Simulation summary

Within PBEsol, a Pt-on-vanadium substitution in B-V2O5 (C2/c) (8.33% Pt) is found to have a net spin magnetic moment per cell of 1 Bohr magnetons and a maximum atom-resolved spin moment of 0.243 Bohr magnetons.
Within r2SCAN+SOC, a (101)-oriented surface of AlAg6 (I4/mmm) (8.7 Å film) (remark: doubtful) is found to have a DOS near EF (about ±0.2 eV) of 0.296 states/eV per atom.
Within HISS, the neutral Au vacancy (next to 7 Au, 1 Ba and 6 Pd) in Au7Pd5Ba (C2) (26-atom cell) is found to have a DOS near EF (about ±0.4 eV) of 0.289 states/eV per atom.
Within SevenNet-0 (machine-learned potential), VTi2CN2 (I4/mmm) is found to have an E_f of -1.30 eV per atom.
A Cl-on-O substitution (site 1 of 4) in Rb2Se2O7 (C2/c) (1 in 28) was studied in LDA, where its computed electronic gap between occupied and empty levels equals 0.612 eV.
A (11-20)-oriented surface of AgV3S6 (R-3) (8.2 Å film) was studied in PBEsol, where its computed VBM–CBM gap equals 0.00 eV.
Within PBEsol, Cr8Mo (I4/mmm) (remark: without LO-TO splitting) is found to have a highest phonon wavenumber at q = 0 (without LO–TO splitting) of 359 1/cm.
Within LDA, ScOCl (Pmmn) (remark: doubtful) is found to have a directionally averaged hole effective mass (harmonic mean) of 0.894 mₑ.
Within r²SCAN, BiY4Mg3 (R-3m) is found to have an atomic volume of 27.5 Å³ per atom.
Within r²SCAN, Cs2NaScH6 (Fm-3m) is found to have a CBM effective mass of 0.97 mₑ.
Within PBEsol, KAg3ZrSeS3 (R3m) is found to have a mean clamped-ion dielectric constant of 5.412 and a static refractive index n(0) averaged over directions of 2.326.
Cd2RbCsP2 (P-3m1) was studied in mBEEF, where its CBM effective mass equals 0.09 mₑ.